{"compound": "Ge2H6Cl5SeTa", "space_group": "Cmc21, no. 36", "method": "r2SCAN+D3(BJ)+SOC", "remark": "doubtful: it includes the strain energy of another functional's geometry", "E_form [eV per atom]": -0.6}
{"compound": "Ge3Si13", "space_group": "R3m, no. 160", "method": "PET-OMat-S (machine-learned potential)", "E_form [eV per atom]": 0.0}
{"compound": "BaNi2Ge", "space_group": "P63/mmc", "method": "DFT-HSE06", "E_form [eV per atom]": -0.4}
{"compound": "AlZn2Ti5", "space_group": "I4/mmm, no. 139", "method": "DFT-PBEsol", "E_form [eV per atom]": -0.3}
{"compound": "β-magnesium pyrovanadate", "method": "DFT-r2SCAN", "E_form [eV per atom]": -2.8, "experiment": "formation enthalpy -2835.9 kJ/mol (triclinic, 298 K)"}
{"compound": "BaLiOH", "space_group": "P4/nmm, no. 129", "method": "DFT-PBEsol", "E_form [eV per atom]": -1.6}
{"compound": "cubic antiperovskite Sr3SiO", "space_group": "Pm-3m, no. 221", "method": "vdW-DF-C09", "E_form [eV per atom]": -1.6}
{"compound": "GaPdLaSi", "space_group": "Cmcm, no. 63", "method": "DFT-HSE06", "E_form [eV per atom]": -0.9}
{"compound": "La6Co2Pd", "space_group": "P-31m", "system": "P-31m order with 33% unlike pairs", "method": "DFT-r2SCAN", "E_form [eV per atom]": -0.1}
{"compound": "Sn9Ge3Si8", "space_group": "C2, no. 5", "method": "BLYP", "remark": "doubtful: it includes the strain energy of another functional's geometry", "E_form [eV per atom]": 0.2}
{"compound": "SnAlTi6C2", "space_group": "Fm-3m, no. 225", "method": "DFT-r2SCAN", "E_form [eV per atom]": -0.7}
{"compound": "ZrGeO4 (zirconium orthogermanate)", "space_group": "Pmmm, no. 47", "method": "DFT-r2SCAN", "E_form [eV per atom]": -2.7}
{"compound": "ZnNiLu2O6", "space_group": "C2/m, no. 12", "method": "DFT-r2SCAN", "remark": "doubtful: it includes the strain energy of another functional's geometry", "E_form [eV per atom]": -2.5}
{"compound": "Ag6Co", "space_group": "R-3m, no. 166", "method": "DFT-PBEsol", "E_form [eV per atom]": 0.2}
{"compound": "IrCrHf2", "space_group": "P4/mmm, no. 123", "method": "DFT-r2SCAN", "E_form [eV per atom]": -0.5}
{"compound": "Zn2Mg2RbAs3", "space_group": "P-4m2, no. 115", "method": "DFT-HSE06", "remark": "doubtful: it includes the strain energy of another functional's geometry", "E_form [eV per atom]": -0.6}